Simulation summary

At the r²SCAN level, the (001) surface of LiO (Pnma) (12.3 Å film) shows an electron affinity (EA) of 2.05 eV. According to r2SCAN+SOC, a magnesium substitutional on gallium (site 3 of 4) in orthorhombic Ga4InP4As (#44) (1-in-12 replacement) (remark: doubtful: it includes the strain energy of another functional's geometry) has an energy of substitution of 0.59 eV. According to r2SCAN+D3(BJ)-ATM, trigonal Ga3PAsSb (#156) has a theoretical energy gap between occupied and unoccupied states of 0.066 eV. According to HSE06, a boron substitutional on carbon (next to 3 Mo and 3 Zr) in triclinic Mo2Zr2C3 (#2) (1-in-15 replacement) has an electronic density of states near the Fermi level (within about 0.4 eV) of 0.365 states/eV per atom. According to PBEsol, the (100) surface of CaZn2AlSi (Imm2) (12.0 Å film) has an electronic density of states near the Fermi level (within about 0.2 eV) of 0.362 states/eV per atom. At the r2SCAN+rVV10 level, Ti substituting for Mg in Mg2PN3 (Cmc21) (1 in 12) shows an energy of substitution of 1.39 eV. According to HSE06, the (010) surface of Nb2Co3Ag (Ama2) (8.3 Å film) (remark: doubtful: it includes the strain energy of another functional's geometry) has a surface energy of 2.04 J m-2. According to SG4, half-Heusler NiMgSb has an electronic density of states near the Fermi level (within about 0.4 eV) of 0.466 states/eV per atom. At the r2SCAN+D3(BJ)-ATM level, neutral antisite molybdenum on the titanium sublattice (6-fold site) in trigonal Mo2Ti2S7Te (#156) (36-atom supercell, referenced to the pure elements) (remark: doubtful: it includes the strain energy of another functional's geometry) shows a formation energy of 1.68 eV. According to PBEsol, tetragonal Sn4In4RuMn3 (#75) has a V/N of 19.4 Å³/atom. According to r2SCAN+SOC, SrCa3Rh2Ag2N2 (Fmmm) has a V/N of 19.9 Å³/atom. At the HISS level, monoclinic Ti2CoS4 (#12) shows a theoretical electronic band gap of 0.00 eV. At the r2SCAN+rVV10 level, a bismuth substitutional on vanadium (site 1 of 3) in orthorhombic V3HfO8 (#47) (1-in-9 replacement) (remark: doubtful: it includes the strain energy of another functional's geometry) shows an energy of substitution of 4.85 eV. According to optPBE-vdW, monoclinic Ge2SeTe (#11) (remark: doubtful: the gap is so narrow that the bands may be inverted) has a direction-averaged hole mass mh (harmonic mean) of 0.125 m₀. At the PBEsol level, a gadolinium substitutional on niobium in A15 Nb3Ge (1-in-24 replacement) shows an a-axis length of 5.132 Å, an average distance from the dopant site to its 14 nearest neighbors of 3.054 Å and a per-atom volume change ΔV/V0 of 1.607 %. At the r2SCAN+D3(BJ) level, a neutral Si vacancy (3-fold site) in Sc3Si5 (P1) (32-atom cell) shows an electronic density of states near the Fermi level (within about 0.4 eV) of 0.367 states/eV per atom.